Calculated properties

Task: estimate the r2SCAN result for amorphous indium tungsten gallium oxide (W/(In+W+Ga) = 0.2, Ga/(In+W+Ga) = 0.11) (remark: a learned potential made the glass).
Answer: low-frequency dielectric constant 16.3

Q: What does r2SCAN give for amorphous Y67Hf25Si8 oxynitride with 12% N (remark: a learned potential made the glass)?
A: The low-frequency dielectric constant is 17.9.

Task: estimate the r²SCAN+D3 result for amorphous Ge-Te-Se-Ga (32.9 at.% Te, 20.1 at.% Se and 7 at.% Ga, balance Ge) (remark: a learned potential made the glass).
Answer: calculated electronic gap not counting tail states 1.17 eV

Q: What does r²SCAN with HSE06's shift give for amorphous hafnium silicon zirconium tellurium oxide (Hf0.64Si0.1Zr0.09Te0.17O2) (remark: a learned potential made the glass)?
A: The calculated Tauc optical gap is 4.43 eV and the real part of the refractive index at 633 nm is 2.045.

Q: What does r²SCAN+rVV10 give for amorphous Sn37In33Zr30 oxide (remark: a learned potential made the glass)?
A: The mass density (ρ) is 6.367 g cm⁻³, the Young's modulus is 123 GPa, the ⟨CN_cation⟩ is 5.98, the mean bond length is 2.116 Å and the ΔE_form is -2.36 eV per atom.

Task: estimate the r²SCAN+rVV10 result for amorphous As18Ge16P7Se59 (remark: a learned potential made the glass).
Answer: mass density (ρ) 4.147 g cm⁻³, Young's modulus 15.7 GPa, mean coordination number (MCN) 2.57, mean bond length 2.388 Å and ΔE_form -0.108 eV per atom

Task: estimate the r2SCAN result for Fe-Co-B-P glass (18 at.% Co, 10 at.% B and 8 at.% P, balance Fe) (remark: a learned potential made the glass).
Answer: mass density (ρ) 7.486 g cm⁻³, mean coordination number (MCN) 12.2, mean bond length 2.504 Å and ΔE_form -0.0275 eV per atom

Task: estimate the r²SCAN with HSE06's shift result for amorphous tin gallium indium zinc oxide (Ga/(Sn+Ga+In+Zn) = 0.29, In/(Sn+Ga+In+Zn) = 0.15, Zn/(Sn+Ga+In+Zn) = 0.14) (remark: a learned potential made the glass).
Answer: real part of the refractive index at 633 nm 2.031

Task: estimate the r²SCAN+rVV10 result for amorphous tantalum silicon oxide (Ta0.76Si0.24O2.38) (remark: a learned potential made the glass).
Answer: mass density (ρ) 6.187 g cm⁻³, Young's modulus 85.8 GPa, ⟨CN_cation⟩ 5.15, mean bond length 1.882 Å and ΔE_form -3.00 eV per atom

Task: estimate the r²SCAN+rVV10 result for amorphous Al50Si30Y20 oxide (remark: a learned potential made the glass).
Answer: mass density (ρ) 3.279 g cm⁻³, Young's modulus 101 GPa, ⟨CN_cation⟩ 4.66, mean bond length 1.895 Å and ΔE_form -3.26 eV per atom

Q: What does r²SCAN with HSE06's shift give for amorphous Zr58Mg42 oxide (remark: a learned potential made the glass)?
A: The calculated Tauc optical gap is 5.25 eV and the real part of the refractive index at 633 nm is 2.019.

Q: What does HSE06 give for amorphous Si73Al27 oxide (remark: a learned potential made the glass)?
A: The calculated electronic band gap taking tail states into account is 6.03 eV.

Task: estimate the r²SCAN+D3 result for amorphous Se-As-Sb (24 at.% As and 11.5 at.% Sb, balance Se) (remark: a learned potential made the glass).
Answer: energy of formation per atom -0.0535 eV per atom

Task: estimate the HSE06 result for amorphous AlSiTiON (22.6 at.% Al, 15.3 at.% Si, 2.4 at.% Ti, 40.6 at.% O and 19.1 at.% N) (remark: a learned potential made the glass).
Answer: calculated electronic band gap taking tail states into account 3.56 eV

Q: What does r2SCAN give for amorphous zinc gallium indium silicon oxide (Ga/(Zn+Ga+In+Si) = 0.22, In/(Zn+Ga+In+Si) = 0.06, Si/(Zn+Ga+In+Si) = 0.06) (remark: a learned potential made the glass)?
A: The low-frequency dielectric constant is 13.0.

Task: estimate the r2SCAN result for amorphous Si0.543C0.298N0.16:H (6 at.% H, 2.191 g/cm3) (remark: a learned potential made the glass).
Answer: low-frequency dielectric constant 10.7